Q: What does r2SCAN ΔSCF on r2SCAN+rVV10 geometries give for an O atom (in C3H9HfNO; bonded to H and Hf, and to Hf of the surface) of the adsorbed product of the step (O)2Hf(NEtMe)2* + H2O → (O)2Hf(NEtMe)(OH)* + HNEtMe (earlier: Hf(NEtMe)4 binds at O-H and loses NEtMe as HNEtMe, then the grafted group loses NEtMe as HNEtMe to another O-H) on hydroxylated (-111) face of monoclinic-phase HfO2 bearing 2.3 terminal and 2.3 bridging OH groups per square nanometer (coverage = 0.76/nm2) (remark: not checked against measurements; the product may have lower forms)?
A: The O 1s chemical shift referenced to the oxygen atom bonded to 2 H in the free H2O molecule is -3.27 eV, the O 1s initial-state shift vs. O bound to 2 H in H2O(g) is -0.04 eV and the screening term in ΔE_B(O 1s) relative to O bound to 2 H in H2O(g) is -3.23 eV.

Q: What does r2SCAN ΔSCF give for an O atom (neighbours Ga at 1.91 Å (which has 5 O), In at 2.10 Å (5 O), In at 2.17 Å (6 O); 2.4 Å from the defect) at an O vacancy holding one H (charge +1; as H on metal; the missing O was bonded to 1 In and 3 Ga; nearest metals Ga at 2.0 Å, Ga at 2.3 Å, Ga at 2.4 Å, In at 2.5 Å and Ga at 3.7 Å) in amorphous InGaZnO4 (a-InGaZnO4) (remark: not checked against measurements; a learned potential made the glass; without the cell's charged background, about 0.2 eV higher per unit of positive charge)?
A: The O 1s core-level binding energy shift relative to the O average in the defect-free film is -0.27 eV.

Q: What does HSE06 ΔSCF on r2SCAN geometries give for a nearest-neighbor H_i–V_Sc pair in C-type Sc2O3 (charge -2, on the Sc site with 6 O at 2.08 to 2.16 Å, atom: O with 1 H at 0.99 Å and 3 Sc at 2.17 to 2.23 Å, 1.0 Å from the defect) (remark: such values missed their lab check)?
A: The O 1s binding energy shift with respect to the pristine bulk is 1.12 eV.

Q: What does r2SCAN ΔSCF on r2SCAN+rVV10 geometries give for an O atom (bonded to Mo, and to Zr of the surface) of intact adsorbed MoO2Cl2 on bare, unpassivated (-111) surface of the monoclinic polymorph of ZrO2 (coverage = 0.75/nm2) (remark: not checked against measurements; at best metastable, as a reacted form is lower)?
A: The O 1s core-level shift (CLS) from the line of O bound to Mo in gas-phase MoO2Cl2 is -2.63 eV, the initial-state contribution to the O 1s core-level shift relative to O bonded to Mo in gas-phase MoO2Cl2 is -1.08 eV and the final-state term of ΔBE(O 1s) vs. gas-phase MoO2Cl2 (reference O bonded to Mo) is -1.55 eV.

Task: estimate the HSE06 ΔSCF result for an O atom (bonded to 1 Si at 1.63 Å and 2 Hf at 2.08 to 2.22 Å; 4.7 Å from the defect's centre; 1.0 Å into the amorphous HfO2 from the interface) at an O vacancy (charge -2; 3.1 Å into the amorphous SiO2 from the interface) in a stack of bilayer of a-HfO2 on top of a-SiO2 (remark: atoms' shifts narrowly missed their lab check; one small model of the interface).
Answer: ΔE_B(O 1s) relative to the same atom in the defect-free system -0.68 eV

Q: What does r2SCAN ΔSCF give for an O atom (neighbours Zn at 2.00 Å (which has 4 O), In at 2.13 Å (5 O), Zn at 2.14 Å (4 O), Zn at 2.14 Å (5 O); 2.81 Å from the defect) at an O vacancy holding one H (charge +1; as H on metal; the missing O was bonded to 2 In and 1 Zn; nearest metals Zn at 1.8 Å, In at 2.0 Å, In at 2.3 Å, In at 3.3 Å and Zn at 3.5 Å) in a-In–Ga–Zn–O with cation ratio In:Ga:Zn = 2:1:3 (remark: not checked against measurements; a learned potential made the glass; without the cell's charged background, about 0.2 eV higher per unit of positive charge)?
A: The O 1s core-level binding energy shift relative to the O average in the defect-free film is -0.24 eV.

Task: estimate the PBEsol ΔSCF on r2SCAN+rVV10 geometries result for an O atom (in C4MoO4; bonded to C; O-C 1.17 Å) of reacted Mo(CO)6 (split into C4MoO4 (on Rh) and 2 × CO (on Rh)) on adsorbate-free Rh(111) (coverage = 1.01/nm2) (remark: not checked against measurements; other products may be lower).
Answer: core-level shift (CLS) of O 1s, after addition of the surface's pre-adsorption work function, with respect to O bound to C in the free hexacarbonylmolybdenum(0) molecule -3.48 eV

Q: What does LAK ΔSCF on r2SCAN geometries give for an O atom (of a hydroxyl; neighbours In at 2.24 Å (which has 6 O), In at 2.40 Å (6 O), In at 2.44 Å (6 O); H at 0.967 Å; 0.97 Å from the defect) at an O vacancy holding two H (charge +2; as one H on metal and a hydroxyl; the missing O was bonded to 4 In; nearest metals In at 2.1 Å, In at 2.2 Å, In at 2.3 Å, In at 2.3 Å and In at 3.4 Å) in a-In–Ga–Zn–O with cation ratio In:Ga:Zn = 10:1:1 (remark: a learned potential made the glass; without the cell's charged background, about 0.2 eV higher per unit of positive charge)?
A: The O 1s core-level binding energy shift relative to the O average in the defect-free film is 1.86 eV.